First-principles data

| Formula | Symmetry | Functional | Remark | Formation energy per atom [eV atom⁻¹] |
|---|---|---|---|---|
| GaB3As3Sb | Cm | rSCAN | doubtful: it includes the strain energy of another functional's geometry | 0.16 |
| BiSbIn2S6 | Pm | DFT (PBEsol) | - | -0.47 |
| Fr2Tl3InCl6 | Amm2 | r²SCAN+rVV10 | - | -1.46 |
| GaAlBN3 | Imm2 | hybrid DFT (HSE06) | - | -0.80 |
| InGa3P3Sb | P3m1 | r²SCAN+SOC | - | -0.34 |
| Li7O2Cl3 | I4/mmm | DFT (PBEsol) | - | -1.87 |
| Rb2CaCd2O4 | C2/m | OFR2 | - | -1.56 |
| MnCuGa | P63/mmc | MS-PBEl | doubtful: it includes the strain energy of another functional's geometry | -0.17 |
| V2CGe | R-3m | DFT (r2SCAN) | - | -0.47 |
| Hf2ZrSe2Te4 | P3m1 | mBEEF | doubtful: it includes the strain energy of another functional's geometry | -1.06 |
| half-Heusler TiNiSb | - | MS1 | - | -0.58 |
| Na2TlPSe4 | I-42m | hybrid DFT (HSE06) | - | -0.69 |
| Zr2Zn2Al3In | Fmmm | hybrid DFT (HSE06) | - | -0.46 |
| HfRhCuSn | F-43m | hybrid DFT (HSE06) | - | -0.67 |
| BaSiN2 | Cmce | hybrid DFT (HSE06) | - | -1.23 |
| YAlGe | P-6m2 | GAM | doubtful: it relaxed to a cell whose proportions differ from the given one's by over 8% | -0.28 |